DFT results

[r²SCAN] V4Pt5Au (space group P4/mmm): V 3d projected DOS at the Fermi level (states/eV per V atom) = 1.04, Pt 5d projected DOS at the Fermi level (states/eV per Pt atom) = 0.24, Au 5d projected DOS at the Fermi level (states/eV per Au atom) = 0.16
[HSE] Li2Np3PuS6 (space group C2/m): calculated electronic band gap = 0.0 eV